At the mBJ level, monoclinic FeAsP in No. 10 shows a CBM effective mass of 1.23 m_e.